[hybrid DFT (HSE06)] YCo2ScO6 (#157): calculated least direct gap = 1.92 eV
[hybrid DFT (HSE06)] cristobalite-type boron arsenate: calculated least direct gap = 7.30 eV
[hybrid DFT (HSE06)] MnAlZrO5 (#36): calculated least direct gap = 3.57 eV, density = 4.48 g/cm³
[hybrid DFT (HSE06)] ZnGa2SnN4 (Pna21): calculated least direct gap = 2.06 eV